Formula; Space group; System; Functional; Remark; Result
PdCuGaO4; Imma; neutral Pd vacancy, 28-atom cell, from the pure elements; PBEsol; -; formation energy 2.5 eV
(110) monoclinic CsMoO3 surface; No. 11; 8.0 Å thick film; r2SCAN+rVV10; -; net magnetic moment 0.2 μB per atom
NbS2Br2; -; Te_Br defect in a sheet, 1-in-12 replacement; WC; -; ionization potential 5.5 eV
(001) orthorhombic Sc2SbS surface; No. 62; 13.1 Å thick film; vdW-DF-cx; -; work function 1.6 eV
(001) orthorhombic DyNiIn2 surface; No. 63; 3.7 Å thick film; MS-PBEl; -; work function 3.8 eV
(110) cubic IrRhZnAl surface; No. 216; 10.5 Å thick film; OFR2; -; work function 4.8 eV
(110) tetragonal Ru3RhAl4 surface; No. 123; 10.5 Å thick film; HSE06; doubtful: it includes the strain energy of another functional's geometry; surface energy 2.5 J/m²
rhombohedral Sb; No. 166; Al_Sb defect, 1-in-32 replacement; PBEsol; -; density of states within about 0.4 eV of the Fermi level 0.288 states/eV per atom